First-principles data

Mg<sub>7</sub>Nb<sub>4</sub>V<sub>2</sub> (R-3m) / DFT (PBE) / formation energy from the elements: 0.44 eV atom⁻¹
HfSi3O8 (Immm) / r²SCAN+rVV10 (remark: doubtful: it includes the strain energy of another functional's geometry) / formation energy from the elements: -3.06 eV atom⁻¹